First-principles data

## Si(001) surface with a 2×1 surface unit cell and Cl termination, reaction GeH4(g) + Cl* → H* + GeH3Cl(g) (exchange with a surface group; the two bonds swap partners) at a surface Si atom, 2.36 nm² cell
r2SCAN+rVV10 results
length of the new H-Si bond in the product: 1.49 Å